Simulation summary

With DFT-LDA, we obtain for Ca2MgPAs (No. 36) an average electron effective mass of 0.33 m_e.

With DFT (PBEsol), we obtain for NaLiZnSnSe4 (No. 7) an average electron effective mass of 0.24 m_e.

Calculations on CaHfSi2O7 (No. 5) with DFT (PBEsol) yield an average electron effective mass of 0.55 m_e.

With r2SCAN+D3(BJ), we obtain for BaTiF6 (No. 67) (remark: doubtful) an average electron effective mass of 7.39 m_e.